Simulation summary

## a-SiO2 with an OH site density of 4.1 sites/nm², reaction [C6H5O]* + Ru(EtCp)2 → EtCp* + [C6H5O]Ru(EtCp) (Ru(EtCp)2 = bis(ethylcyclopentadienyl)ruthenium) at a full inhibitor layer of phenol (bound by phenol + OH* → C6H5O* + H2O; 4.1 per nm²), 1.45 nm² periodic slab model
r2SCAN+rVV10 results
remark: not checked against measurements; from a constrained structure, not a true saddle; one patch of a glass that a learned potential made; the slab has a lower form
transition-state energy relative to the separated reactants: 4.75 eV
Ea from the adsorbed state: 5.66 eV

## a-HfO2 with an OH site density of 6.7 sites/nm², reaction Hf(NMe2)4 → HfC8H24N4(H)* (in which the surface's O-H bond parts, with what it took from the surface in brackets; Hf(NMe2)4 = tetrakis(dimethylamido)hafnium) at a full inhibitor layer of butyltrihydroxysilane (bound by Si(nBu)(OH)3 + OH* → SiC4H11O3* + H2O; 4.2 per nm²), less one molecule per cell,, 1.19 nm² periodic slab model
r2SCAN+rVV10 results
remark: not checked against measurements; from a constrained structure, not a true saddle; one patch of a glass that a learned potential made; the reference layer relaxed to a lower form
transition-state energy relative to the separated reactants: -0.84 eV
Ea from the adsorbed state: 0.14 eV

## clean W(110), reaction HfCp2Cl2 → C10H9Cl2Hf* + H* (by C-H scission; HfCp2Cl2 = dichlorobis(cyclopentadienyl)hafnium) at a full inhibitor layer of aniline (bound by aniline → C6H6N* + ½ H2; 2.7 per nm²), 1.48 nm² periodic slab model
optB88-vdW//r2SCAN+rVV10 results
remark: not checked against measurements
transition-state energy relative to the separated reactants: 0.96 eV
Ea from the adsorbed state: 1.98 eV
inhibitor-induced shift in transition-state energy (inhibited minus uninhibited surface, each at its best site): 2.49 eV
ΔE, separated reactants → adsorbed products: -0.24 eV

## clean Cu(111), reaction C4H7O2* + H2O → nPrCOOH + OH* at a full inhibitor layer of butanoic acid (bound by nPrCOOH → C4H7O2* + ½ H2; 6.1 per nm²), 1.48 nm² periodic slab model
r2SCAN+rVV10 results
remark: this method missed its lab check on layers' densities and losses; a higher saddle may lie on the way; a lower path may exist
transition-state energy relative to the separated reactants: 0.46 eV

## bare Ru(0001), reaction Co(CO)3(NO) → Co(CO)3* + NO* at a full inhibitor layer of (dimethylamino)trimethylsilane (bound by SiMe3(NMe2) → SiC5H14N* + ½ H2; 1.9 per nm²), 1.57 nm² cell
optB88-vdW//r2SCAN+rVV10 results
remark: not checked against measurements; from a constrained structure, not a true saddle; the inhibitors move aside, over an unknown barrier; the top may be a constrained point on the way into the layer
transition-state energy relative to the separated reactants: 0.18 eV
inhibitor-induced shift in transition-state energy (inhibited minus uninhibited surface, each at its best site): 3.09 eV

## pristine TiN(100), reaction [C5H7O2]* + Mo(cht)(CO)3 → [C5H7O2]Mo(cht)(CO)2* + CO (Mo(cht)(CO)3 = tricarbonyl(cycloheptatriene)molybdenum) at a full inhibitor layer of acetylacetone (enol) (bound by Hacac → C5H7O2* + ½ H2; 3.4 per nm²), less one molecule per cell,, 1.78 nm² periodic slab model
rev-vdW-DF2//r2SCAN+rVV10 results
remark: not checked against measurements; a spectator ligand has slipped on or left its metal
transition-state energy relative to the separated reactants: 1.43 eV
Ea from the adsorbed state: 1.68 eV
ΔE, separated reactants → adsorbed products: 0.84 eV
reaction energy from the separated reactants to the separated products: 1.58 eV